Calculated properties

r2SCAN+rVV10 predicts that Ga2Ge2N2NaTh2 in P-3m1, No. 164 has a formation energy per atom of -0.96 eV atom⁻¹.

r2SCAN+U predicts that Mn2O6ScTa in R3, No. 146 has a formation energy per atom of -2.95 eV atom⁻¹.

r²SCAN gives BCHfTa in Cmcm, No. 63 a formation energy per atom of -0.92 eV atom⁻¹.

r2SCAN+U predicts that NiO4W in P-421m, No. 113 has a formation energy per atom of -1.90 eV atom⁻¹. When NiO4W (P2/c) is measured, the formation enthalpy is -1128 kJ/mol (298 K).

r²SCAN gives Be2Ga2V6O20·H2O in P1, No. 1 a formation energy per atom of -2.32 eV atom⁻¹.

r²SCAN gives Cd3Ga2Ge3O12 in Ia-3d, No. 230 a formation energy per atom of -1.79 eV atom⁻¹.

r²SCAN gives Co2GeSc in Fm-3m, No. 225 a formation energy per atom of -0.41 eV atom⁻¹.

r²SCAN predicts that ScAlO3 in P63cm has a formation energy per atom of -3.57 eV atom⁻¹.